Simulation summary

According to DFT-HSE06, tetragonal Pb<sub>2</sub>LiCuS<sub>2</sub>F<sub>2</sub> (space group P-4m2) has a computed band gap of 1.96 eV.
At the r²SCAN50 level, Rb4AuH3 (space group Fmmm) (on the lattice of Cs4AuH3) shows a computed band gap of 5.26 eV.
According to r²SCAN+rVV10, trigonal PtSSe (space group P3m1) (-3% biaxial strain in the (0001) plane) has a computed band gap of 0.69 eV.
At the GW (G0W0 from r²SCAN) level, monoclinic BaSbS<sub>2</sub>F (space group P2<sub>1</sub>/c) shows a computed band gap of 3.13 eV.
According to DFT-PBEsol, CMn2 (space group C2/m) (spins 90° spiral) has a computed band gap of 0.00 eV.
According to PBE0-1/3, orthorhombic C<sub>2</sub>N<sub>2</sub>Te (space group Cmce) has a computed band gap of 5.70 eV.
At the HSE06+D3(BJ) level, trigonal Sn<sub>3</sub>S<sub>4</sub>Te<sub>2</sub> (space group P3m1) (+1% biaxial strain in the (0001) plane) shows a computed band gap of 0.00 eV.
According to DFT-HSE06, tetragonal yttrium bismuth sulfide (Y<sub>2</sub>BiS<sub>2</sub>) (space group I4/mmm) has a computed band gap of 0.00 eV.